{"formula": "triclinic F8RhTa", "sg": "P-1", "case": "(001) slab", "xc": "r2SCAN+rVV10", "surface energy per unit area [J/m²]": 0.11}
{"formula": "half-Heusler AsLiMg", "case": "(211) slab", "xc": "r2SCAN+rVV10", "surface energy per unit area [J/m²]": 1.04}
{"formula": "triclinic AlMo6S8", "sg": "P1", "case": "(1-10) slab", "xc": "r2SCAN meta-GGA", "surface energy per unit area [J/m²]": 0.53}
{"formula": "trigonal NbPbS2", "sg": "P3m1", "case": "(0001) slab", "xc": "r2SCAN meta-GGA", "surface energy per unit area [J/m²]": 0.06}
{"formula": "Ca3La8N9H2", "sg": "C2/m", "case": "(312) surface", "xc": "r2SCAN+rVV10", "surface energy per unit area [J/m²]": 0.85}
{"formula": "orthorhombic BrIn", "sg": "Cmcm", "case": "(131) slab", "xc": "r2SCAN+rVV10", "surface energy per unit area [J/m²]": 0.25}
{"formula": "tetragonal CaIrSi3", "sg": "I4mm", "case": "(100) slab", "xc": "r2SCAN meta-GGA", "surface energy per unit area [J/m²]": 1.16}
{"formula": "half-Heusler LiMgP", "sg": "F-43m", "case": "(110) slab", "xc": "r2SCAN+rVV10", "surface energy per unit area [J/m²]": 0.95}
{"formula": "orthorhombic CaO3PdSr", "sg": "Imm2", "case": "(110) slab", "xc": "r2SCAN+rVV10", "surface energy per unit area [J/m²]": 1.22}
{"formula": "cubic KPd3Si", "sg": "Pm-3m", "case": "(111) slab", "xc": "r2SCAN+rVV10", "remark": "perhaps lowered by a distortion", "surface energy per unit area [J/m²]": 0.57}
{"formula": "orthorhombic ClIn", "sg": "Cmcm", "case": "(111) slab", "xc": "r2SCAN+rVV10", "surface energy per unit area [J/m²]": 0.20}
{"formula": "OsPt3B", "sg": "R-3m", "case": "(0001) surface", "xc": "r2SCAN meta-GGA", "surface energy per unit area [J/m²]": 1.57}
{"formula": "monoclinic CoSbSe", "sg": "P21/c", "case": "(100) slab, treated as non-magnetic", "xc": "r2SCAN+rVV10", "surface energy per unit area [J/m²]": 0.78}
{"formula": "trigonal AgHg", "sg": "P-3m1", "case": "(0001) slab", "xc": "r2SCAN meta-GGA", "surface energy per unit area [J/m²]": 0.27}
{"formula": "hexagonal Au2Ba", "sg": "P6/mmm", "case": "(10-12) slab", "xc": "DFT (PBE)", "surface energy per unit area [J/m²]": 0.53}
{"formula": "orthorhombic S3SnZr", "sg": "Pnma", "case": "(101) slab", "xc": "r2SCAN+rVV10", "surface energy per unit area [J/m²]": 0.28}
{"formula": "tetragonal SiTa2", "sg": "I4/mcm", "case": "(110) slab", "xc": "r2SCAN meta-GGA", "surface energy per unit area [J/m²]": 3.06}
{"formula": "hexagonal CuGeSc", "sg": "P-62m", "case": "(20-21) slab", "xc": "r2SCAN meta-GGA", "surface energy per unit area [J/m²]": 1.53}
{"formula": "trigonal ScW6Zr2", "sg": "P-3m1", "case": "(0001) slab", "xc": "r2SCAN meta-GGA", "surface energy per unit area [J/m²]": 2.67}
{"formula": "hexagonal BaIr", "sg": "P63/mmc", "case": "(10-10) slab", "xc": "DFT (PBE)", "surface energy per unit area [J/m²]": 0.55}
{"formula": "hexagonal S6SnW2Zr", "sg": "P63/m", "case": "(0001) slab", "xc": "r2SCAN meta-GGA", "surface energy per unit area [J/m²]": 0.20}
{"formula": "BaPtSi3", "sg": "I4mm", "case": "(103) surface", "xc": "DFT (PBE)", "surface energy per unit area [J/m²]": 0.82}
{"formula": "tetragonal CaCuN", "sg": "P42/mmc", "case": "(001) slab", "xc": "r2SCAN+rVV10", "remark": "may be polar", "surface energy per unit area [J/m²]": 2.03}
{"formula": "tetragonal LaPtSi3", "sg": "I4mm", "case": "(100) slab", "xc": "r2SCAN meta-GGA", "surface energy per unit area [J/m²]": 1.10}
{"formula": "trigonal AlHKP", "sg": "P3m1", "case": "(0001) slab, alt. termination", "xc": "r2SCAN+rVV10", "remark": "may be polar", "surface energy per unit area [J/m²]": 1.33}
{"formula": "trigonal CdI", "sg": "P-3m1", "case": "(01-12) slab", "xc": "r2SCAN+rVV10", "surface energy per unit area [J/m²]": 0.21}
{"formula": "hexagonal O2SSc2", "sg": "P63/mmc", "case": "(0001) slab", "xc": "r2SCAN meta-GGA", "surface energy per unit area [J/m²]": 0.98}
{"formula": "antifluorite Mg2Sn", "sg": "Fm-3m", "case": "(110) surface", "xc": "r2SCAN meta-GGA", "surface energy per unit area [J/m²]": 0.68}
{"formula": "CsLaRh4Ge4", "sg": "P4/nmm", "case": "(001) surface, another cut", "xc": "r2SCAN meta-GGA", "surface energy per unit area [J/m²]": 0.49}
{"formula": "Cu3Ga4Al", "sg": "R-3m", "case": "(10-17) surface", "xc": "r2SCAN meta-GGA", "surface energy per unit area [J/m²]": 0.99}
{"formula": "tetragonal BaPtTl", "sg": "P4/nmm", "case": "(111) slab", "xc": "r2SCAN meta-GGA", "surface energy per unit area [J/m²]": 0.47}
{"formula": "cubic BiLiRh", "sg": "F-43m", "case": "(111) slab", "xc": "r2SCAN+rVV10", "surface energy per unit area [J/m²]": 0.91}